First-principles data

- NiIrPt2 [R3m]: r2SCAN shear modulus 107 GPa, Young's modulus 283 GPa, Poisson ratio 0.32, density 18.9 g/cm³, hydrostatic bulk modulus 264 GPa, universal anisotropy index 0.48